First-principles data

α-MnMoO4 (space group C2/m) by r²SCAN with the gap of HSE06, with independent particles => film's extinction coefficient k at 365 nm 0.08, film's refractive index n at 365 nm 2.58